formula  space group  system  method  remark  ΔVm (> 0 if the migration barrier rises under compression) [Å³]
rutile GeO2  P42/mnm  interstitial W diffusion, path: the lowest for long-range travel along one line, charge +3  hybrid DFT (HSE06)  a rival form or path lies close; not checked against measurements  -2.2